Cs4PbNp3O12 in Im-3m / r²SCAN / formation energy: -2.62 eV/atom
LaZr₂Sn in Cmcm / r²SCAN / formation energy: -0.51 eV/atom
ZrCoSi in Cmcm / r²SCAN / formation energy: -0.76 eV/atom
Na₃AlB₄O₉ in P2₁/m / r²SCAN / formation energy: -2.62 eV/atom
LiLa₂VO₆ in P1̄ / r²SCAN / formation energy: -3.25 eV/atom
Cs₂NbSeBr₅ in I4mm / r2SCAN+rVV10 / formation energy: -1.51 eV/atom
C₁₄H₁₁BrClNO in P1̄ / r2SCAN+rVV10 / formation energy: -0.08 eV/atom
KCr2SnO8 in P1 / r2SCAN+U / formation energy: -1.81 eV/atom
AgTaO₃ in R3c / r²SCAN / formation energy: -2.23 eV/atom
Rb₂UAs₂S₆ in C2/m / r2SCAN+rVV10 / formation energy: -0.96 eV/atom
Mg₂GaTaN₄ in Pmn2₁ / r²SCAN / formation energy: -1.09 eV/atom
TiMoZn4 in F-43m / r²SCAN / formation energy: -0.15 eV/atom
Cu₂TiSn in P4/mmm / r²SCAN / formation energy: -0.12 eV/atom
PbB₄S₇ in Pmn2₁ / r²SCAN / formation energy: -0.53 eV/atom
Ho₃Os₄Ge₁₃ in Pm3̄n / r²SCAN / formation energy: -0.33 eV/atom
YRu2GeSi in I4mm / r²SCAN / formation energy: -0.84 eV/atom
Tl₃RuCl₇ in Cm / r2SCAN+rVV10 / formation energy: -1.01 eV/atom
MgFe3Pd12 in P4/mmm / r²SCAN / formation energy: -0.23 eV/atom
CrC3N3H6S6 in R-3 / r2SCAN+rVV10 / formation energy: -0.24 eV/atom
CrPt₆Zn in P4/mmm / r²SCAN / formation energy: -0.36 eV/atom
Mg₃Zn₂Ga in Cmmm / r²SCAN / formation energy: -0.08 eV/atom
Ba₂Au₇Bi in P4̄m2 / r²SCAN / formation energy: -0.51 eV/atom
LaRhAuGa₂ in P4/nmm / r²SCAN / formation energy: -0.79 eV/atom
CaH₄C₄O₆ in C222₁ / r²SCAN / formation energy: -1.23 eV/atom